Calculated properties

SCAN run on YCu3P2 (P-3m1) finished: calculated energy gap = 0.00 eV
TPSS run on LiLuPdGe (F-43m) (remark: doubtful: it includes the strain energy of another functional's geometry) finished: formation energy per atom = -0.78 eV per atom
r2SCAN run on Pd5Pt5Ru2 (Pmmm), (1,1) superlattice finished: calculated density = 15.93 g/cm³, average distance from each atom to its closest neighbor = 2.730 Å, lattice parameter along the a axis = 3.881 Å, unit-cell parameter b = 3.905 Å, lattice parameter c = 11.76 Å, mean separation ⟨d⟩ between platinum and its 12 closest neighbors = 2.763 Å
r2SCAN+D3(BJ) run on ordered GaTe0.5S0.5 (P6_3mc) finished: lattice parameter along the a axis = 3.839 Å, lattice parameter c = 16.20 Å, calculated density = 4.806 g/cm³, average distance from each atom to its closest neighbor = 2.463 Å, mean separation ⟨d⟩ between tellurium and its 3 closest neighbors = 2.597 Å
MACE-MPA-0 (machine-learned potential) run on In2Cu5Ir5 (P2/m), (1,1) superlattice finished: formation energy per atom = 0.32 eV per atom
MACE-MPA-0 (machine-learned potential) run on Ti6InSn (P2_1/m), (2,2) superlattice finished: bulk elastic modulus = 120 GPa
LDA (VWN) run on Sc2InS (P6_3/mmc) finished: density of states within about 0.4 eV of the Fermi energy = 0.564 states/eV per atom
r2SCAN+rVV10 run on NiPdB (P4/nbm), 2 + 2 superlattice finished: formation energy per atom = -0.14 eV per atom